Computed values

| Crystal | Symmetry | System | Functional | Remark | Result |
|---|---|---|---|---|---|
| MgZnSe₂ | Aem2, No. 39 | - | hybrid DFT (HSE06) | - | mean atomic volume 24.7 Å3/atom |
| Al₄GaNP₄ | Imm2, No. 44 | +2% axial strain in the [001] direction | DFT (r2SCAN) | - | average electron effective mass 0.24 m_e |
| Sc5Ge3 | P63/mcm | +0.8% uniaxial strain along [1-100] | HISS | - | calculated bandgap energy 0.00 eV |
| La3Al15Zr5O37 | Cc | - | r2SCAN+D3(BJ) | doubtful: the cell isn't fully relaxed | enthalpy of formation -3.36 eV/atom |